Simulation summary

| Formula | Symmetry | System | Theory | Remark | Isotropic ⁶⁹Ga hyperfine coupling a [MHz] | Axial ⁶⁹Ga hyperfine coupling b (A∥ = a + 2b) [MHz] |
|---|---|---|---|---|---|---|
| wurtzite GaN | P63mc | Fe on Ga's site, charge -1, spin 2, about Cs symmetry, nucleus: Ga with 4 N at 1.92 to 1.96 Å, 3.15 Å from the atom with the most spin | r2SCAN on HSE06 geometries | the isotropic part lacks core polarization; in a test radical the isotropic part was over 25% off the all-electron value | 11.6 | 0.77 |